rev-vdW-DF2 gives the reaction Ta(NH2)Cp2* → TaCp2* + NH2* on N-terminated ε-TaN(10-11) a Ta-N bond length in the transition state (breaking bond) of 2.83 Å, an imaginary frequency of the transition state (magnitude, rigid slab) of 137 cm^-1, a Q_ads^TS (Bader, net) of -0.91 e and a ΔZPE‡ (forward) of -0.02 eV.